Computed values

a switching path (energies and Berry phases in r2SCAN) gives BiCrO₃ [R3c, no. 161] an intrinsic coercive field of 7.4 MV/cm.
a switching path (energies and Berry phases in r2SCAN+rVV10) gives NbIBrCl3 [P21] an intrinsic coercive field of 29.9 MV/cm.
a symmetry test for polarity (on r2SCAN's structure) gives Pb₂DyTaO₆ [C2/c, no. 15] an intrinsic coercive field of 0.0 MV/cm.
a switching path gives Ti₃Sn₄Ge₂F₂₄ [P2₁/c, no. 14] an intrinsic coercive field of 0.0 MV/cm.
a switching path (energies and Berry phases in r2SCAN) gives wurtz-stannite Cu₂ZnSiS₄ an intrinsic coercive field of 57.8 MV/cm.
a switching path (energies and Berry phases in r2SCAN) predicts that NbOBr₂ [C2, no. 5] has an intrinsic coercive field of 1.6 MV/cm.
a switching path (energies and Berry phases in r2SCAN) predicts that KHTeO₃ [P2₁, no. 4] has an intrinsic coercive field of 10.5 MV/cm.
a switching path (energies and Berry phases in r2SCAN+rVV10) gives Ag₂InS₂I [Cmc2₁, no. 36] an intrinsic coercive field of 27.2 MV/cm.